Calculated properties

a free-standing (0001) film of 3 cation layers cut from wurtzite (P63mc) GaN, 2×2 cell, with 1 × (N³⁻ added on the positive face and N³⁻ taken off on the negative face) per 35 Å² cell by r²SCAN+rVV10 (remark: not checked against measurements) => surface stress along the 6.37 Å cell edge (tensile positive) -0.32 N/m, surface stress perpendicular to the 6.37 Å cell edge (tensile positive) -0.33 N/m, magnitude of the shear component of the surface stress along the 6.37 Å axis 0.01 N/m